{"formula": "triclinic Ba2Sb3Sn2", "sg": "P-1, triclinic", "case": "neutral V_Sb center (site 2 of 3), 28-atom cell", "xc": "r2SCAN", "remark": "doubtful: it relaxed to a cell whose proportions differ from the given one's by over 8%", "near-Fermi-level density of states (DOS, window half-width ≈ 0.4 eV) [states/eV per atom]": 0.320}